With harmonic transition-state theory on RPBE//rev-vdW-DF2, we obtain for the reaction Mo((CH3)3CN)2Cl2* → Mo(CH3C(CH2)(CH3)N)((CH3)3CN)Cl2* + H* on Mo(110) precovered with 5.7 CH3 per nm² (1.75 nm² cell) (remark: may be too fast, as any rise to the separated fragments isn't counted) a log10 of the reaction probability per collision from the gas (300 °C, if the layer doesn't block it) of -31.1.
Calculations on the aqueous cleavage of the Ge-O bond of Ge(GeH3)3-OGeH3 (a cluster model of germanium's native oxide) by acid hydrolysis with H3O⁺ (3 further explicit waters, etchant at 1 mol/L, associative path) with r²SCAN-D4/SMD//B3LYP-D4 (remark: this method missed its lab check; rough, as its top isn't a saddle) yield a Gibbs energy barrier at 25 °C (largest rise from the reactants or any minimum reached first) of 43.1 kJ/mol and a log10 of the Eyring rate per bond in s⁻¹ (25 °C, 1 mol/L of etchant) of 5.2.
Calculations on a single Si atom adsorbed on monolayer 1T-PtS2 with r²SCAN+rVV10 (remark: this method missed its lab check on barriers; the program warned about an electronic state) yield a hopping diffusion barrier in the easiest direction of 0.233 eV.
With r²SCAN on r²SCAN+rVV10 geometries, we obtain for a surface N atom (bonded to 3 Al, and to Hf of the adsorbate; level with the adsorbate-free surface's top heavy atom) beside intact adsorbed Hf(NMe2)4 on bare AlN(10-10) (coverage 0.59 per nm²) (remark: partly dissociated, with a bond stretched by over 18%) a Bader charge of N (ground state) of -2.23 e and a Bader charge of N (with the core hole, counting its charge) of -1.68 e.